Computed values

Q: What does r2SCAN+rVV10 give for Mg2GeSe4 [Pnma]?
A: The density ρ is 4.39 g/cc, the formation energy ΔEcp relative to the most competing phases is -24 meV per atom and the energy of cohesion is 3.63 eV per atom.

Task: estimate the r2SCAN+rVV10 result for monoclinic CuPrS2 [No. 14].
Answer: maximum eigenvalue of the hole effective-mass tensor 1.62 m₀, separation ΔE between the top valence band and the next lower band at the hole band edge 0.08 eV, minimum energy spacing between the highest and second-highest valence bands near the band edge 0.00 eV and splitting between the spin-up and spin-down valence band maxima 0.00 eV

Task: estimate the r²SCAN result for interstitial O in Zr3Ta3N [Fd-3m].
Answer: binding energy Eb of one inserted O atom 5.32 eV, volume change on inserting one O atom 1.9 Å3 and change in total magnetization of the cell upon insertion of one O atom 0.00 μ_B

Q: What does r2SCAN+rVV10 give for rhombohedral Sr3(BO3)2 (strontium orthoborate) [No. 167]?
A: The magnetic moment per atom is 0.00 μB per atom.

Q: What does r²SCAN give for a (110)-oriented surface of orthorhombic Au2Ge [No. 60]?
A: The r2SCAN molecular adsorption energy of NH3 is -0.41 eV.

Q: What does BEEF-vdW, on RPBE's structures give for the (10-11) surface of Zr2Mn3Ni [R-3m]?
A: The adsorption energy ΔE_H calculated with the BEEF-vdW functional is -0.65 eV, the adsorption energy ΔE_N calculated with the BEEF-vdW functional is -1.99 eV and the BEEF-vdW adsorption energy difference (H minus N) is 1.34 eV.

Q: What does r²SCAN give for Ti2NbZn [Fm-3m]?
A: The V/N is 16.3 Å³ per atom.

Task: estimate the r2SCAN+rVV10 result for rhombohedral Sn7Cu4S16 [No. 166].
Answer: magnetic moment per atom 0.00 μB per atom

Q: What does a hydrogen-like model (on r2SCAN+rVV10's band mass) give for Mg at the Sc position (MgSc) in rhombohedral InScSe2 [No. 166] (remark: a hydrogen-like estimate)?
A: The acceptor ionisation energy (EA − EV) is 0.00 eV and the ionisation energy of the defect's deepest level with respect to the closer band edge is 0.00 eV.

Q: What does HSE06, as a correction to r2SCAN give for a (110)-oriented surface of tetragonal AlInCu2Se4 [No. 82]?
A: The ionization energy (HSE06) is 5.83 eV and the EA (HSE06) is 4.23 eV.

Task: estimate the r²SCAN result for antiperovskite PdCo3N.
Answer: magnetic moment per atom 1.13 μB per atom

Q: What does r2SCAN+rVV10 give for rhombohedral ordered PbTe0.2S0.8 [No. 166]?
A: The formation enthalpy is -0.62 eV per atom.

Q: What does r²SCAN give for monoclinic In6S7 (hexaindium heptasulfide) [No. 11]?
A: The density ρ is 4.98 g/cc, the formation energy ΔEcp relative to the most competing phases is 23 meV per atom and the energy of cohesion is 3.40 eV per atom.

Q: What does r²SCAN give for a (100)-oriented surface of tetragonal Zn5Fe4 [No. 139]?
A: The E_surf is 1.56 J m⁻².

Q: What does r2SCAN+rVV10 give for In3Te2Se2 [P-3m1]?
A: The shear modulus μ is 12 GPa and the elastic modulus is 32 GPa.

Task: estimate the RPA, on RPBE's structures result for the (110) surface of LaPd12 [I4/mmm].
Answer: hydrogen adsorption energy in the random phase approximation -0.51 eV, adsorption energy of CO in the random phase approximation -1.42 eV and RPA adsorption energy of H relative to that of CO 0.91 eV